First-principles data

Within r2SCAN+rVV10, Ti-doped tetragonal ZrO2 (P42/nmc) with 6.25% of the cation sites substituted (clamped to the polar phase's (111) plane at +3% biaxial strain, in its own lowest orientation, one quasi-random Zr30Ti2O64 cell) (remark: this method missed its lab check; the polar phase is strongly distorted; the tetragonal cell is distorted, and is tetragonal only on average) is found to have an energy relative to the polar Pca21 film of -6.5 meV per formula unit.
Pb substituting for Rh at the (111) coherent twin boundary in Rh (rhodium) (space group No. 225) was studied in r2SCAN meta-GGA (remark: not checked against measurements), where its segregation energy (on the site nearest the fault plane, negative if bound) equals -0.038 eV and its segregation energy (on the lowest site near the fault, negative if bound) equals -0.043 eV.
the gas-phase reaction Mo(NtBu)2(StBu)2 + SiH4 → Mo(NtBu)2H(StBu) + SiH3(StBu) was studied in transition-state theory on r2SCAN-D4//PBE0-D3(BJ) (remark: not checked against measurements), where its log10 of the rate per molecule in s⁻¹ under 100 Pa of the co-reactant (200 °C) equals -7.9, its log10 of the rate per molecule in s⁻¹ under 100 Pa of the co-reactant (300 °C) equals -6.2 and its log10 of the rate per molecule in s⁻¹ under 100 Pa of the co-reactant (400 °C) equals -4.9.
the reaction Sb(NH2)(g) → Sb(g) + NH2(g) was studied in ωB97M-V//ωB97X-D3(BJ) (remark: not checked against measurements; a ground state's spin is unsure), where its bond dissociation energy at 0 K equals 2.39 eV.
Within HSE06 on r2SCAN geometries, an O atom (bonded to 4 Zn at 1.94 to 2.28 Å) in amorphous In-Zn-O with In:Zn = 1:3 (defect-free, quenched sample 4) (remark: such values missed their lab check; a learned potential made the glass) is found to have a quadrupole coupling C_Q of ¹⁷O of 3.61 MHz.
Within PBEsol + Boltzmann transport, Al2NiSc (space group Cmcm) (remark: the same calculation in r2SCAN missed its lab check) is found to have a phonon-limited resistivity at 373 K (along a) of 16.1 μΩ cm, a phonon-limited resistivity at 373 K (along b) of 28.9 μΩ cm, a phonon-limited resistivity at 373 K (along c) of 34.5 μΩ cm and a phonon-limited resistivity at 373 K (averaged over directions) of 23.9 μΩ cm.
the gas-phase reaction Ni(dmap)2 → NiH(dmap) + CH3N(CH3)CH2C(CH3)O (dmap: 1-dimethylamino-2-propoxide) was studied in r2SCAN-D4//ωB97M-V (remark: the same calculation in ωB97M-V missed its lab check on main-group barriers; the saddle lies below the separated products; a ground state's spin is unsure; the products need a change of spin), where its activation enthalpy at 298 K (one step) equals 148.2 kJ/mol.
the gas-phase protolysis Co(tmeda)Cl2 + HCOOH → Co(tmeda)(HCOO)Cl + HCl (tmeda: tetramethylethylenediamine) was studied in ωB97M-V//ωB97X-D3(BJ) (remark: this method missed its lab check on transition metals' reaction enthalpies), where its reaction enthalpy at 298 K equals 28.3 kJ/mol, its Gibbs energy of reaction at 100 °C and 1 bar equals 37.6 kJ/mol, its Gibbs energy of reaction at 200 °C and 1 bar equals 40.2 kJ/mol, its Gibbs energy of reaction at 300 °C and 1 bar equals 42.7 kJ/mol and its Gibbs energy of reaction at 400 °C and 1 bar equals 45.2 kJ/mol.
the protolytic cleavage of a ligand from NbF5 by (CH3)3CNH2 yielding Nb((CH3)3CNH)F4 and HF in the gas phase was studied in r2SCAN-D4//ωB97X-D3(BJ) (remark: the same calculation in ωB97M-V missed its lab check on activation energies; the saddle lies below the separated products), where its activation enthalpy at 298 K (from separated reactants, singlet path) equals 36.8 kJ/mol.
one Mg atom in Ru(0001) (substitutional site, top surface layer) was studied in rev-vdW-DF2 (remark: this method missed its lab check on pure metals), where its substitution energy (Mg taken from solid Mg, Ru returned to solid Ru) equals -1.07 eV and its segregation energy (from the like site 4.2 Å deep, negative if this site is favored) equals -1.73 eV.
Within r2SCAN meta-GGA, an In atom (bonded to 6 O; 3.12 Å from the defect) at interstitial H (charge +1; as a hydroxyl; nearest metals In at 2.8 Å, Ga at 2.9 Å, In at 2.9 Å, In at 3.1 Å and In at 3.1 Å) in amorphous In-Ga oxide (In:Ga = 3:1) (remark: not checked against measurements; a learned potential made the glass; includes a lasting rearrangement of the glass; without the cell's charged background, about 0.2 eV higher per unit of positive charge; with the core hole its sign may differ) is found to have an initial-state In 1s binding-energy shift (relative to its element's mean in the defect-free film) of -0.06 eV and an initial-state In 1s binding-energy shift (relative to the same atom without the defect) of -0.11 eV.
Within BEEF-vdW on rev-vdW-DF2 geometries, an ordered monolayer of the silanetriol C18H40O3Si (O-H* + R-Si(OH)3 → O-Si(OH)2R* + H2O, R = octadecyl) on hydroxyl-covered (0001) plane of α-phase Al2O3 with 15.3 × 10¹⁴ bridging OH groups per cm² (3.41 molecules per nm², 2 per cell) (remark: not checked against measurements; the silanes aren't cross-linked) is found to have a reaction energy per molecule (from the uncoated surface and the gas, negative if favourable) of -1.18 eV.
the reaction Cu(acac)2* → Cu(acac)* + acac* on Al-terminated θ-CuAl2(001) precovered with 1.6 acac per nm² (1.83 nm² cell, acac: acetylacetonate) was studied in rev-vdW-DF2 (remark: this method missed its lab check on clean surfaces' barriers; the barrier may be far too high, as the path may not begin at the reactant's lowest pose; the saddle has no imaginary mode on a rigid slab; the surface itself rearranges), where its energy of the transition state relative to the gas-phase reactant equals -3.32 eV.
Phosphorus on the antimony site in AlSb (aluminum antimonide) (neutral) was studied in PBEsol (partly with r2SCAN force constants) + T-matrix and Boltzmann transport (remark: the same calculation in r2SCAN missed its lab check), where its threshold defect concentration (lowering the lattice thermal conductivity at 300 K by 10%) equals 1.3e+19 cm⁻³ and its threshold defect concentration (lowering the lattice thermal conductivity at 300 K by 50%) equals 2.1e+20 cm⁻³.
Within B2GP-PLYP-D3(BJ)//ωB97X-D3(BJ), gaseous SnHF (name: fluorohydridotin) (remark: not checked against measurements) is found to have a vertical ionization energy of 9.51 eV, an adiabatic ionization energy of 9.36 eV, a vertical electron affinity of 1.00 eV, an adiabatic electron affinity of 1.10 eV and an anion vertical detachment energy of 1.15 eV.
Within HSE06-D3//r2SCAN+rVV10, adsorbed HfCl4 on hydroxylated bixbyite-type Y2O3(111), 3.1 bridging OH/nm² (coverage 0.52 per nm², reacted: split into HfCl3 (on O and Y) and Cl (on Y), 1 Hf-Cl bond opened) (remark: not checked against measurements; other products may be lower) is found to have a reactive adsorption energy from the gas (negative if exothermic) of -5.77 eV.
Within BEEF-vdW on rescaled rev-vdW-DF2 geometries, one I atom in Cu(111) (substitutional site, top surface layer) (I relaxes off the site) (remark: the same calculation in rev-vdW-DF2 missed its lab check on pure metals) is found to have a substitution energy (I taken from gaseous HI minus ½ H2, Cu returned to solid Cu) of -1.00 eV and a segregation energy (from the like site 4.1 Å deep, negative if this site is favored) of -3.47 eV.
A C atom (in a molecule with no bond to the surface; bonded to 3 H and Si; one of 3 alike) of intact adsorbed SiMe3(OEt) on amorphous SiO2 surface with OH at an areal density of 4.1 nm⁻² (coverage 0.69 per nm²) was studied in PBEsol ΔSCF on r2SCAN+rVV10 geometries (remark: its lab check passed, but had no case like this; one small patch, and a learned potential made the glass; the surface is metastable, as it has a lower form), where its core-level C 1s binding energy (from the vacuum level of the adsorbate-free surface, calibrated to one measured line) equals 289.47 eV.
Within r2SCAN+rVV10, the reaction TiCl4 → TiCl3* + Cl* on amorphous HfO2 with 6.7 OH per nm² (1.19 nm² cell) (remark: one patch of a glass that a learned potential made; other bonds change too) is found to have a Ti-O distance at the transition state (a bond that the reaction forms) of 1.69 Å, a Cl-Hf distance at the transition state (a bond that the reaction forms) of 2.67 Å, a Ti-Cl distance at the transition state (a bond that the reaction breaks) of 3.15 Å and a lower bound on the transition state's imaginary frequency of 79 cm-1.
selenium-doped InAs (F-43m) with a dopant concentration of 6.6×10²⁰ atoms/cm³ (3.7% of the arsenic replaced) (periodic array of neutral dopants, at the undoped r2SCAN+rVV10 lattice, no spin-orbit coupling) was studied in r2SCAN meta-GGA (remark: not checked against measurements; the sampled k-points may miss some valleys), where its Fermi level above the conduction band edge equals 1.352 eV.
the gas-phase dissociation Ta(NtBu)(NMe2)3⁺ → Ta(NtBu)(NMe2)2⁺ + NMe2 was studied in ωB97M-V//ωB97X-D3(BJ) (remark: not checked against measurements), where its dissociation energy at 0 K equals 2.84 eV.
Within harmonic transition-state theory on rev-vdW-DF2, CH2CCHCCH* -> CHCCHCCH* + H* on PtSi(011) with Si termination, in the b < a < c setting (remark: this method missed its lab check on barriers) is found to have a log10 of the forward rate constant in s⁻¹ (200 °C) of -3.6, a log10 of the forward rate constant in s⁻¹ (300 °C) of -0.7, a log10 of the forward rate constant in s⁻¹ (400 °C) of 1.4, a log10 of the backward rate constant in s⁻¹ (300 °C, per site at unit coverages) of 0.3 and a log10 of the reaction probability per collision from the gas (300 °C) of 0.0.
MoF6 adsorbed on a full inhibitor layer of acetylacetone (enol) (bound by Hacac → C5H7O2* + ½ H2; 2.7 per nm²), less one molecule per cell, on clean tungsten (110) surface (1.48 nm² cell, gas at 10 Pa) was studied in transition-state theory on rev-vdW-DF2//r2SCAN+rVV10 (remark: not checked against measurements; with estimated vibrations), where its log10 of the equilibrium fractional coverage by the intact molecule, ignoring reactions (400 °C) equals 0.0.
the gas-phase dissociative ionization e⁻ + Ru(EtCp)Et(CO) → Ru(EtCp)Et + CO⁺ + 2 e⁻ was studied in PBE0-D3(BJ)//ωB97X-D3(BJ) (remark: not checked against measurements), where its thermochemical threshold energy at 0 K equals 16.35 eV.
Within LDA + Landauer transport, the hcp Ru(0001) / B20 CoSi(001) junction (listed from the bottom up, matched at 15:5 surface cells, strained by up to 1.2%, each crystal's close-packed rows turned from the last one's by 3°) (remark: the same calculation in r2SCAN missed its lab check on sharp joins of pure metals; an idealized interface; sensitive to the cell, as the crystal has few channels; its magnetic state is unsure) is found to have a specific resistance of 17.4 fΩ m², a mean electron reflection probability (incident from the lower Ru) of 97.5 %, a mean electron reflection probability (incident from the upper CoSi) of 46.4 % and a Landauer conductance per area of 0.04145 ×10¹⁵ S/m².
Within HSE06 on r2SCAN geometries, bismuth-doped SiGe (F-43m) with a dopant concentration of 7.3×10²⁰ atoms/cm³ (3.12% of the germanium replaced) (ordered alloy, periodic array of neutral dopants, at the undoped r2SCAN lattice, no spin-orbit coupling) (remark: this method missed its lab check) is found to have a calculated change in the band gap (undoped host with as many electrons in jellium) of -0.026 eV, an optical effective mass (undoped host with as many electrons in jellium) of 0.358 m_e and a unscreened plasma energy (undoped host with as many electrons in jellium) of 1.68 eV.
Within scalar-relativistic MP2, the Mn + Re system (two neutral atoms in free space) (lowest electronic state found, relative to the separate atoms) (remark: not checked against measurements; lacks spin-orbit coupling, which matters here) is found to have an interaction energy (1.1 Å apart) of 73.15 eV.
Within r2SCAN-D4/SMD//B3LYP-D4, the aqueous scission of the germanium–oxygen bond in GeCl3-OGeH3 (a molecular model for GeO2) by HF in the presence of H3O⁺ (3 further explicit waters, etchant at 1 mol/L, its parts already together, associative path) (remark: this method missed its lab check) is found to have a Gibbs energy of the reactant complex relative to the separated reactants (25 °C) of 35.9 kJ/mol, a Gibbs energy of the first transition state relative to the separated reactants (Ge-F forms and H transfer, 25 °C) of 47.2 kJ/mol, a Gibbs energy of the first intermediate relative to the separated reactants (adduct, 25 °C) of 33.8 kJ/mol, a Gibbs energy of the second intermediate relative to the separated reactants (adduct, 25 °C) of 32.2 kJ/mol, a Gibbs energy of the third transition state relative to the separated reactants (Ge-O forms and H transfer, 25 °C) of 38.5 kJ/mol and a Gibbs energy of the third intermediate relative to the separated reactants (adduct, 25 °C) of 33.2 kJ/mol.
Antisite zinc on the indium sublattice in InGaZnO4 (IGZO) (space group No. 10) (with its cations ordered, on the In site with 6 O neighbours at a mean 2.19 Å, net spin 1 μB at charge 0 and 0 μB at charge -1, in a metastable form at charge -1) was studied in r2SCAN meta-GGA (remark: this method missed its lab check), where its transition level above valence band (0/-1) equals 0.22 eV and its transition level below conduction band (0/-1) equals 1.57 eV.
Within r2SCAN+rVV10, the reaction Si-N + H2O → Si-OH + H-N of one molecule with one Si-N bond in hydrogenated amorphous silicon carbonitride (a-SiCN:H, 39 at.% H, Si36N22C28H54 cell) (at one 1.75 Å bond picked for a low transition state, with the attacked Si bonded to 1 H and 3 N, and the leaving N to 3 Si at angles of 113° and 122° to the bond, at the transition state) (remark: the glass is a bond-switching model; the highest of 2 saddles) is found to have an imaginary wavenumber with the rest of the glass held still of 959 cm-1, a distance from the attacked Si to the leaving N of 1.89 Å, a distance from the attacked Si to the molecule's O of 2.01 Å, a distance from the molecule's O to the transferred H of 1.27 Å and a distance from the leaving N to the transferred H of 1.24 Å.
the gas-phase reaction Sn(iBu)4 → SnH(iBu)3 + Me2C=CH2 was studied in ωB97M(2)//PBE0-D3(BJ) (remark: not checked against measurements), where its activation enthalpy at 298 K (one step) equals 295.3 kJ/mol.
Within CCSD(T)//ωB97X-D3(BJ), dissociative electron ionisation of an isolated GaBrI molecule into GaBr⁺, atomic iodine and 2 outgoing electrons (remark: not checked against measurements) is found to have a thermochemical threshold energy at 0 K of 10.48 eV.